According to MACE-MPA-0+D3(BJ) (machine-learned potential), Sn<sub>2</sub>GeSiO<sub>8</sub> [C2] (remark: without LO-TO splitting) has a highest phonon wavenumber at q = 0 (without LO–TO splitting) of 937 1/cm.